DFT results

anti-CdI2-type Ag2F by r²SCAN -> resistivity times mean free path, ρλ (along c) 100.7 10⁻¹⁶ Ω m²